Calculated properties

Formula  Case  Method  Remark  Ground-state q_Bader(Cl) [e]  Final-state Bader charge of Cl, including the core-hole charge [e]  Bader electrons gained by the adsorbate upon core-hole creation (overestimates the charge transfer)
amorphous HfO2 bearing 6.7 fluorine atoms per square nanometer  Cl atom (bonded to Zr, and to 2 Hf of the surface) of intact adsorbed ZrCl4, 0.84 nm⁻² coverage  r2SCAN on r2SCAN+rVV10 geometries  one small patch, and a learned potential made the glass; the surface is metastable, as it has a lower form; a bond of the surface opens  -0.66  0.03  0.18